Crystal	Symmetry	System	Method	Remark	Result
RhPtPd₂Ga₂	-	(110)-oriented film, thickness t ≈ 7 Å (ordered-cell indices)	SG4	-	density of states within about 0.2 eV of the Fermi energy 0.603 states/eV per atom
LaPdGe₂Si	-	(100)-oriented film, thickness t ≈ 11 Å (ordered-cell indices)	DFT-PBEsol	-	density of states within about 0.2 eV of the Fermi energy 0.412 states/eV per atom
LaPt	No. 225	(110) slab, 8.4 Å thin film	DFT (r2SCAN)	-	density of states within about 0.2 eV of the Fermi energy 0.643 states/eV per atom
Ba₂PtNi	No. 160	(112̄0) slab, 6.5 Å thin film	optPBE-vdW	-	density of states within about 0.2 eV of the Fermi energy 0.964 states/eV per atom; spin polarization near EF -4.05 %; largest atomic spin magnetic moment 0.357 μ_B
Ru	No. 166	(112̄0) slab, 6.7 Å thin film	hybrid DFT (HSE06)	-	density of states within about 0.2 eV of the Fermi energy 0.866 states/eV per atom
anti-CdCl2-type Y₂C	-	(112̄0) slab, 5.3 Å thin film	SG4	-	density of states within about 0.2 eV of the Fermi energy 1.173 states/eV per atom
Ti₅CuAl₄	No. 123	-	DFT-PBEsol	-	density of states within about 0.2 eV of the Fermi energy 0.890 states/eV per atom; Hill-averaged shear modulus GH 70.40 GPa; Young's modulus (Voigt–Reuss–Hill average) 177.6 GPa; elastic constant C11 202.9 GPa; elastic constant C12 71.01 GPa; elastic constant C13 97.59 GPa
Ir₃RhAl₄	No. 139	(100) slab, 6.3 Å thin film	HSE12	-	density of states within about 0.2 eV of the Fermi energy 0.330 states/eV per atom
Sr₂AuCu	No. 11	-	DFT (LDA)	-	density of states within about 0.2 eV of the Fermi energy 0.540 states/eV per atom
CoB	No. 62	(110) slab, 3.9 Å thin film	MVS	-	density of states within about 0.2 eV of the Fermi energy 0.666 states/eV per atom; spin polarization near EF -82.02 %; largest atomic spin magnetic moment 1.300 μ_B
Sc₂Pt₄AlSi	No. 38	(010) slab, 3.5 Å thin film	DFT-PBEsol	doubtful	density of states within about 0.2 eV of the Fermi energy 0.515 states/eV per atom
La₄Zn₂O	No. 139	(001) slab, 7.3 Å thin film	DFT-PBEsol	-	density of states within about 0.2 eV of the Fermi energy 0.895 states/eV per atom
Mg₂Zr₂Zn	-	(001)-oriented film, ~10 Å thick, indexed on the ordered crystal's axes, outermost Mg replaced by Cd	DFT-PBEsol	-	density of states within about 0.2 eV of the Fermi energy 0.658 states/eV per atom
TiVAs	No. 129	(100) slab, 7.1 Å thin film	MS0	-	density of states within about 0.2 eV of the Fermi energy 0.581 states/eV per atom
NbRu₅Al₄	No. 123	(110) slab, 4.3 Å thin film	HSEsol+SOC	-	density of states within about 0.2 eV of the Fermi energy 0.668 states/eV per atom
Ti₂Ni₂Al	No. 127	-	HSEsol	-	density of states within about 0.2 eV of the Fermi energy 0.403 states/eV per atom
YRhSb	F-43m	(110) surface, 11.4 Å film	hybrid DFT (HSE06)	-	density of states within about 0.2 eV of the Fermi energy 0.494 states/eV per atom
SrZn₂InGa	No. 107	(100) slab, 8.8 Å thin film	DFT-PBEsol	-	density of states within about 0.2 eV of the Fermi energy 0.471 states/eV per atom
RbPdF₆	No. 166	(112̄0) slab, 11.6 Å thin film	hybrid DFT (HSE06)	doubtful: the cells may be in different spin or electronic states, so their differences needn't come from the stated change	density of states within about 0.2 eV of the Fermi energy 0.442 states/eV per atom
YScPd₂	-	(110)-oriented film, thickness of about 7 Å, with substitution of the outermost Pd by Cu	DFT-PBEsol	-	density of states within about 0.2 eV of the Fermi energy 0.975 states/eV per atom
Mg3Pt2PdGa3	P-62m	-	HSEsol	-	density of states within about 0.2 eV of the Fermi energy 0.316 states/eV per atom
Pd₇Ni₅	No. 12	(100) slab, 5.4 Å thin film	DFT (r2SCAN)	-	density of states within about 0.2 eV of the Fermi energy 0.877 states/eV per atom; spin polarization near EF -48.15 %; largest atomic spin magnetic moment 1.150 μ_B
CoPt₃Se₈	No. 166	two-dimensional (2D) nanosheet, number of layers: 1	SG4	-	density of states within about 0.2 eV of the Fermi energy 0.823 states/eV per atom
LaTa₂Ru₃	No. 123	-	DFT (r2SCAN)	-	density of states within about 0.2 eV of the Fermi energy 0.634 states/eV per atom